{"formula": "N DB with two Si back bonds near the Si₂N₂O/(001) Si interface", "case": "4.6 Å into the amorphous Si2N2O from interface 1, total charge 0, reaction: N-H → bare N + H on a nearby anion", "xc": "HISS + transition-state theory with a kT/h prefactor", "remark": "one path at one site in one model; not checked against measurements", "log10(k_forward [s⁻¹]), ZPE included, at 125 °C": -23.8, "log10(k_forward [s⁻¹]), ZPE included, at 400 °C": -8.6, "decadic logarithm of the ZPVE-corrected rate constant of the reverse reaction in s⁻¹ at 125 °C": 2.5, "decadic logarithm of the ZPVE-corrected rate constant of the reverse reaction in s⁻¹ at 400 °C": 7.0}
{"formula": "interstitial F in amorphous InGaZnO4 of low density (5.53 g/cm³)", "case": "at a site where it rests at charge -1 as a fluoride ion, with F bonded to Ga at 1.94 Å, In at 2.17 Å, Fermi level at the conduction band minimum, against ½F2", "xc": "DD-PBE0", "remark": "a learned potential made the glass; not checked against measurements; one site in one model", "formation energy at charge -1 [eV]": -4.01}
{"formula": "amorphous SiO₂ with 4.1×10¹⁴ OH/cm²", "case": "reaction W(CO)6 → W(CO)5* + CO at a full inhibitor layer of (dimethylamino)trimethylsilane (bound by SiMe3(NMe2) + H* → SiC3H9* + C2H7N; 2.8 per nm²), 1.45 nm² cell, gas at 10 Pa", "xc": "transition-state theory on HSE06-D3(BJ)//r2SCAN+rVV10", "remark": "not checked against measurements; an unconfirmed saddle; one patch of a glass that a learned potential made; the slab has a lower form; with estimated vibrations", "base-10 logarithm of the per-site net rate in s⁻¹ at 150 °C, assuming no competing reactions": -20.4, "base-10 logarithm of the per-site net rate in s⁻¹ at 250 °C, assuming no competing reactions": -16.6, "base-10 logarithm of the per-site net rate in s⁻¹ at 350 °C, assuming no competing reactions": -14.0}
{"formula": "H_i in a-In-Ga-Zn-O (In:Ga:Zn = 3:1:2)", "case": "mean over samples", "xc": "HSE06 + transition-state theory with r2SCAN prefactors", "remark": "a learned potential made the glass; the activation energy is too high, to judge by measurements", "log10 diffusion coefficient (cm²/s) of the defect with charge +1 at T = 100 °C": -18.0, "log10 diffusion coefficient (cm²/s) of the defect with charge +1 at T = 200 °C": -14.5, "log10 diffusion coefficient (cm²/s) of the defect with charge +1 at T = 300 °C": -12.2, "log10 diffusion coefficient (cm²/s) of the defect with charge +1 at T = 400 °C": -10.6}
{"formula": "Li2AuSb", "sg": "F-43m", "case": "r2SCAN structure", "xc": "LAK", "remark": "the lattice has imaginary phonons at 295 K in one or more functionals", "ballistic conductance per unit area across the (001) plane [×10¹⁵ S/m²]": 0.0574, "ballistic conductance per unit area across the (110) plane [×10¹⁵ S/m²]": 0.0558, "ballistic conductance per unit area across the (111) plane [×10¹⁵ S/m²]": 0.0534}
{"formula": "oxygen vacancy with incorporated hydrogen near the interface of amorphous SiO₂ on amorphous InGaZnO₄, model 2", "case": "3.2 Å into the amorphous InGaZnO4 from interface 1", "xc": "DFT (r2SCAN)", "remark": "one site in one model; a nearby site is lower; a lower state of another sort isn't counted; a lower structure may be missing; the passivant doesn't stay bonded at the defect; binding against interstitial H probably comes from the glass's unlike sites, not an attraction; includes a wider rearrangement of the stack; an unsure charge correction; not checked against measurements", "Eb (positive if bound) vs. interstitial H 5.0 Å into amorphous InGaZnO₄, EF at mid-gap of amorphous InGaZnO₄ [eV]": 1.75}
{"formula": "clean tantalum (110) surface", "case": "ordered monolayer of the thiol C2H6S (R-SH → RS* + ½ H2, R = ethyl), 3.72 molecules per nm², 2 per cell", "xc": "BEEF-vdW on rev-vdW-DF2 geometries", "remark": "this kind of calculation missed its lab check; such changes were mostly too negative", "work function change upon coating [eV]": -2.01}
{"formula": "atomic S adsorbed on bare NiSi(010), in the setting Pnma, whose b is the shortest axis", "case": "coverage 0.89 per nm²", "xc": "r2SCAN+rVV10", "remark": "the thin slab distorts; the surface is metastable, as it has a lower form; a bond of the surface opens", "shortest adsorbate–surface S–Ni distance [Å]": 2.35, "shortest adsorbate–surface S–Si distance [Å]": 2.21}
{"formula": "a-InGaZnO (In:Ga:Zn = 2:1:1)", "case": "O atom (bonded to 2 In and 1 Ga at 1.84 to 2.16 Å), defect-free, quenched sample 2", "xc": "DFT (r2SCAN)", "remark": "such values missed their lab check; a learned potential made the glass", "nuclear quadrupole coupling constant C_Q of ¹⁷O [MHz]": 5.12, "ηQ": 0.79}
{"formula": "amorphous MoO₃ with 4.1 OH/nm² (model of the native oxide on Mo)", "case": "reaction OH* + aniline → NHPh* + H2O, 1.46 nm² cell", "xc": "r2SCAN+rVV10", "remark": "one patch of a glass that a learned potential made", "TS imaginary frequency (lower bound) [1/cm]": 1168}
{"formula": "bare Si(100), with buckled dimers (p(2×2))", "case": "surface Si atom (bonded to 3 Si, and to Cl of the adsorbate; 0.4 Å below the adsorbate-free surface's top heavy atom; one of 2 alike) beside intact adsorbed TaCl5, coverage 0.85 per nm²", "xc": "PBEsol ΔSCF on r2SCAN+rVV10 geometries", "remark": "its lab check passed, but had no case like this; partly dissociated, with a bond stretched by over 18%; at best metastable, as a reacted form is lower", "BE(Si 2p3/2) relative to E_vac of the surface prior to adsorption (single-line experimental calibration) [eV]": 105.05, "Si 2p3/2 CLS relative to the substrate component [eV]": 0.71}
{"formula": "sapphire (Al₂O₃)", "case": "Rh in an interstitial position (Rhᵢ), net spin 0 μB at charge +3 and 1 μB at charge +2, in a metastable form at charge +3", "xc": "hybrid DFT (HSE06)", "remark": "such values missed their lab check", "reorganization energy in charge state +3, from the optimized geometry of charge state +2 [eV]": 1.62, "Huang–Rhys factor S for relaxation in charge state +3 from the geometry of charge state +2": 20, "effective mode energy in charge state +3, one-dimensional +3/+2 configuration coordinate [meV]": 73, "reorganization energy in charge state +2, from the optimized geometry of charge state +3 [eV]": 1.71, "Huang–Rhys factor S for relaxation in charge state +2 from the geometry of charge state +3": 22, "effective mode energy in charge state +2, one-dimensional +3/+2 configuration coordinate [meV]": 70}